| Crystal | Space group | System | Theory | Remark | Result | experimental value |
|---|---|---|---|---|---|---|
| Cs₃MnO₃ | P1, no. 1 | barium on the cesium site (5-fold site), 1 of 12 replaced | PBEsol | doubtful: the moment doesn't fit the electron count, so bands are partly filled on this k-mesh | total spin magnetic moment of the cell 0.890 μB; largest atomic spin magnetic moment 2.977 μB | - |
| GeSi₃C₃Sn | P1, no. 1 | nitrogen on the carbon site (site 6 of 6), 1 of 12 replaced | PBEsol | - | DOS near E_F (about ±0.4 eV) 0.181 states/eV per atom | - |
| RhPdO₂ (10-10) surface | R-3m, no. 166 | thickness t = 5.2 Å | HISS | doubtful: it includes the strain energy of another functional's geometry | specific surface energy 2.32 J m⁻² | - |
| In₃GaAl₄SbAs₇ | Pm, no. 6 | - | PBEsol | - | formation enthalpy -0.26 eV per atom | - |
| Nb₂VMo | F-43m, no. 216 | zirconium on the vanadium site, 1 of 8 replaced | MACE-MPA-0 (machine-learned potential) | - | energy of substitution 0.40 eV | - |
| Sr₂PAt | R-3m, no. 166 | neutral astatine-on-phosphorus antisite, 28-atom simulation cell, with respect to the elemental phases | r²SCAN | doubtful | ΔE_f 1.56 eV | - |
| Ta2Nb2RuCo7 | C2/m | Zn substituting for Co (site 3 of 4), 1 in 21 | PBEsol | - | DOS near E_F (about ±0.4 eV) 1.410 states/eV per atom; spin polarisation in the vicinity of the Fermi level -1.11 %; largest atomic spin magnetic moment 0.135 μB | - |
| Ir₃In₇ | Im-3m, no. 229 | neutral iridium-on-indium antisite (7-fold site), iridium-rich, 40 atoms/cell | AM05 | doubtful: it includes the strain energy of another functional's geometry | ΔE_f 1.18 eV | - |
| Ag₄GaSn | C2/m, no. 12 | - | BEEF-vdW | - | DOS near E_F (about ±0.4 eV) 0.296 states/eV per atom | - |
| Sc₂Pd₂Ag (100) surface | P4/mbm, no. 127 | thickness t = 11.0 Å | SOGGA | doubtful | DOS near E_F (about ±0.2 eV) 0.704 states/eV per atom | - |
| La2PtSi2 | C2/m | (010) surface, 4.3 Å film | PBEsol | - | ⟨d_NN⟩ 2.563 Å; film thickness measured between the outermost atomic centers 3.686 Å; minimum distance between any two atoms 2.320 Å | - |
| L12 MnNi₃ | Pm-3m, no. 221 | - | PBEsol | - | lattice parameter a 3.504 Å; density ρ 8.916 g/cm³; ⟨d_NN⟩ 2.478 Å; minimum distance between any two atoms 2.478 Å | a = 3.59 Å (L1_2) |
| WNi₃ (100) surface | I4/mmm, no. 139 | thickness t = 5.3 Å | r²SCAN | - | DOS near E_F (about ±0.2 eV) 1.019 states/eV per atom | - |
| BaFeRhAs₂ (100) surface | I-4m2, no. 119 | thickness t = 4.0 Å | PBEsol | - | total magnetic moment per atom 0.49 μB/atom | - |
| Ta5V5Si6 | Amm2 | neutral N interstitial, 32-atom cell | HISS | - | DOS near E_F (about ±0.4 eV) 0.398 states/eV per atom | - |
| CoPt₅ (10-10) surface | P-62m, no. 189 | thickness t = 4.1 Å | HISS | doubtful: it includes the strain energy of another functional's geometry | specific surface energy 1.69 J m⁻² | - |
| Au2Cu | P-62m | (10-10) surface, 19.5 Å film | PBEsol | - | specific surface energy 1.24 J m⁻² | - |
| Sr3Mg2Au3Sn | Amm2 | - | r²SCAN | - | lattice parameter a 4.328 Å; lattice parameter b 13.73 Å; cell length c 8.007 Å; density ρ 7.129 g/cm³; ⟨d_NN⟩ 2.997 Å; minimum distance between any two atoms 2.808 Å | - |
| Sc₄Zn | I4/mmm, no. 139 | gallium on the zinc site, 1 of 5 replaced | optPBE-vdW | - | DOS near E_F (about ±0.4 eV) 1.485 states/eV per atom | - |
| CuFeSb (11-20) surface | R3m, no. 160 | thickness t = 6.1 Å | PBEsol+DMFT | - | computed bandgap 0.00 eV | - |
| Ti₈N₃O | C2/m, no. 12 | neutral titanium interstitial, periodic cell with 36 atoms | LDA | - | DOS near E_F (about ±0.4 eV) 0.723 states/eV per atom | - |
| In₂AsBi | I-42d, no. 122 | cadmium on the indium site, 1 of 16 replaced | PBEsol | doubtful | total spin magnetic moment of the cell 0.325 μB; largest atomic spin magnetic moment 0.028 μB | - |
| LiAgAl2S4 | I-42m | - | r²SCANh | - | computed largest gap near E_F 3.524 eV; computed HOMO-LUMO gap 3.524 eV | - |
| Y₃Pt₂Ni (101) surface | P4/mmm, no. 123 | thickness t = 13.0 Å | HSE06 | - | DOS near E_F (about ±0.2 eV) 0.514 states/eV per atom | - |
| LaCuO3 | R-3c | Hg substituting for Cu, 1 in 8 | PBEsol+DMFT | - | largest local d moment surviving at long times in the paramagnet 0.130 μB; max. instantaneous d moment 0.941 μB | - |
| CaNi2SiAs | I4mm | - | PET-OMat-S (machine-learned potential) | - | shear modulus (VRH average) 50.61 GPa; E_Hill 129.5 GPa; elastic modulus C11 180.3 GPa; elastic modulus C12 39.99 GPa; elastic modulus C13 68.94 GPa; elastic modulus C33 165.1 GPa | - |
| MnAu2Ga | Fm-3m | (110) surface, 4.5 Å film | optPBE-vdW | - | work function Φ 4.76 eV | - |
| Ta₃Ru₄Al | P4/mmm, no. 123 | silicon on the aluminum site, 1 of 4 replaced | HSE06 | - | energy of substitution 0.61 eV | - |
| HfZrAs₂S₂ | C2, no. 5 | germanium on the arsenic site, 1 of 10 replaced | PBEsol | - | DOS near E_F (about ±0.4 eV) 0.203 states/eV per atom | - |
| PtPd₅ (010) surface | C2/m, no. 12 | thickness t = 4.1 Å | optB86b-vdW | doubtful: it includes the strain energy of another functional's geometry | specific surface energy 2.05 J m⁻² | - |
| SnSb₄Se₇ | P2₁/m, no. 11 | indium on the tin site, 1 of 4 replaced | r²SCAN+rVV10 | - | computed largest gap near E_F 0.420 eV; computed HOMO-LUMO gap 0.000 eV | - |
| YMn2B2 | I4/mmm | neutral Y-on-Mn antisite, 25-atom cell | r²SCAN | - | DOS near E_F (about ±0.4 eV) 0.530 states/eV per atom; spin polarisation in the vicinity of the Fermi level -0.02 %; total spin magnetic moment of the cell 17.03 μB; largest atomic spin magnetic moment 2.386 μB | - |